First-principles data

With RPBE, we obtain for Au (space group Fm-3m) (remark: not checked against measurements) an electron-phonon coupling constant λ of 0.218, a transport electron-phonon coupling constant λ_tr of 0.214 and a logarithmic average phonon energy ω_log of 8.09 meV. Measurements on it find an electron–phonon coupling constant of 0.13 (femtosecond pump-probe reflectivity).
Calculations on ZrNi₂Si₂ (space group I4/mmm, No. 139) with RPBE (remark: not checked against measurements) yield an electron-phonon coupling constant λ of 0.287, a transport electron-phonon coupling constant λ_tr (along a) of 0.311, a transport electron-phonon coupling constant λ_tr (along c) of 0.322 and a logarithmic average phonon energy ω_log of 20.3 meV.
Calculations on Mg₂Cu (space group Fddd, No. 70) (a < b < c axis setting) with r²SCAN (remark: not checked against measurements) yield an electron-phonon coupling constant λ of 0.191, a transport electron-phonon coupling constant λ_tr (along a) of 0.185, a transport electron-phonon coupling constant λ_tr (along b) of 0.189, a transport electron-phonon coupling constant λ_tr (along c) of 0.181 and a logarithmic average phonon energy ω_log of 18.3 meV.
With RPBE, we obtain for RhSi (space group Pnma) (remark: not checked against measurements) an electron-phonon coupling constant λ of 0.312, a transport electron-phonon coupling constant λ_tr (along a) of 0.363, a transport electron-phonon coupling constant λ_tr (along b) of 0.297, a transport electron-phonon coupling constant λ_tr (along c) of 0.351 and a logarithmic average phonon energy ω_log of 14.3 meV.
Calculations on CsCl-type OsAl with RPBE (remark: not checked against measurements) yield an electron-phonon coupling constant λ of 0.449, a transport electron-phonon coupling constant λ_tr of 0.436 and a logarithmic average phonon energy ω_log of 13.8 meV.
Calculations on Hf2PbC (space group P63/mmc) with r²SCAN (remark: not checked against measurements) yield an electron-phonon coupling constant λ of 0.417, a transport electron-phonon coupling constant λ_tr (along a) of 0.448, a transport electron-phonon coupling constant λ_tr (along c) of 0.429 and a logarithmic average phonon energy ω_log of 15.6 meV.
With r²SCAN, we obtain for YAu2 (space group I4/mmm) (remark: not checked against measurements) an electron-phonon coupling constant λ of 0.221, a transport electron-phonon coupling constant λ_tr (along a) of 0.245, a transport electron-phonon coupling constant λ_tr (along c) of 0.204 and a logarithmic average phonon energy ω_log of 9.47 meV.
With GGA-PBEsol, we obtain for LuSi (space group Cmcm, No. 63) (remark: not checked against measurements) an electron-phonon coupling constant λ of 0.255, a transport electron-phonon coupling constant λ_tr (along a) of 0.275, a transport electron-phonon coupling constant λ_tr (along b) of 0.261, a transport electron-phonon coupling constant λ_tr (along c) of 0.308 and a logarithmic average phonon energy ω_log of 19.1 meV.
With r2SCAN+SOC, we obtain for antifluorite Rh₂P (remark: not checked against measurements) an electron-phonon coupling constant λ of 0.184, a transport electron-phonon coupling constant λ_tr of 0.173 and a logarithmic average phonon energy ω_log of 19.8 meV.
With r²SCAN, we obtain for CaPd₅ (space group P6/mmm, No. 191) (remark: not checked against measurements) an electron-phonon coupling constant λ of 0.421, a transport electron-phonon coupling constant λ_tr (along a) of 0.422, a transport electron-phonon coupling constant λ_tr (along c) of 0.474 and a logarithmic average phonon energy ω_log of 10.4 meV.
Calculations on CuAuSn (space group I4/mmm) with GGA-PBEsol (remark: not checked against measurements) yield an electron-phonon coupling constant λ of 0.434, a transport electron-phonon coupling constant λ_tr (along a) of 0.466, a transport electron-phonon coupling constant λ_tr (along c) of 0.413 and a logarithmic average phonon energy ω_log of 7.56 meV.
Calculations on SrNi2Ge (space group P63/mmc) with r²SCAN (remark: not checked against measurements) yield an electron-phonon coupling constant λ of 0.302, a transport electron-phonon coupling constant λ_tr (along a) of 0.306, a transport electron-phonon coupling constant λ_tr (along c) of 0.276 and a logarithmic average phonon energy ω_log of 14.4 meV.
Calculations on half-Heusler MgPtSb (space group F-43m) with r2SCAN+SOC (remark: not checked against measurements) yield an electron-phonon coupling constant λ of 0.366, a transport electron-phonon coupling constant λ_tr of 0.361 and a logarithmic average phonon energy ω_log of 12.4 meV.
Calculations on YCu₂Si₂ (space group I4/mmm, No. 139) with GGA-PBEsol (remark: not checked against measurements) yield an electron-phonon coupling constant λ of 0.211, a transport electron-phonon coupling constant λ_tr (along a) of 0.224, a transport electron-phonon coupling constant λ_tr (along c) of 0.218 and a logarithmic average phonon energy ω_log of 22.1 meV.
Calculations on D022 Al₃Ta (space group I4/mmm, No. 139) (Al3Ti-type structure) with r2SCAN+SOC (remark: not checked against measurements) yield an electron-phonon coupling constant λ of 0.159, a transport electron-phonon coupling constant λ_tr (along a) of 0.134, a transport electron-phonon coupling constant λ_tr (along c) of 0.194 and a logarithmic average phonon energy ω_log of 27.8 meV.
Calculations on BaAg₅ (space group P6/mmm, No. 191) with RPBE (remark: not checked against measurements) yield an electron-phonon coupling constant λ of 0.478, a transport electron-phonon coupling constant λ_tr (along a) of 0.518, a transport electron-phonon coupling constant λ_tr (along c) of 0.525 and a logarithmic average phonon energy ω_log of 7.07 meV.